monoclinic Zn3Si2O7 (P2_1, No. 4), (103) face | DFT (r2SCAN) (remark: perhaps lowered by a distortion) | γ_surf: 1.0 J/m2
MgRhBi (Ima2) | r2SCAN+rVV10 | calculated E_gap: 0.0 eV
monoclinic bismuth dioxide (C2/c, No. 15) | hybrid DFT (HSE06) | calculated E_gap: 2.4 eV; vs lab value: optical gap = 2.0 eV (monoclinic, powder, UV-Vis diffuse reflectance)
hexagonal La5Si3O13 (P6_3/m, No. 176), (10-10) face | DFT (r2SCAN) | γ_surf: 0.5 J/m2